First-principles data

## Sn₂Pb₃HgSe₆ [C2/m, No. 12]
r²SCAN results
density of electronic states g(E) within roughly 0.4 eV on either side of the Fermi level: 0.130 states/eV per atom

## Ba₂MgAl₇ [P4̄m2, No. 115], neutral vacant aluminum site (Vac_Al) (site 1 of 5), cell size N_atoms = 30
r2SCAN-L results
density of electronic states g(E) within roughly 0.4 eV on either side of the Fermi level: 0.400 states/eV per atom

## Ni₄Cu₃Zn [I4/mmm, No. 139], (100)-oriented surface, film thickness 9.9 Å
r²SCAN results
remark: doubtful
density of electronic states g(E) within roughly 0.2 eV on either side of the Fermi level: 1.345 states/eV per atom

## Ta₃Nb₂TiC₆ [P1̄, No. 2], neutral vacant carbon site (Vac_C) (next to 3 Nb and 3 Ta), 24-atom simulation cell, with respect to the elemental phases
PET-OMat-S (machine-learned potential) results
E_f: 0.22 eV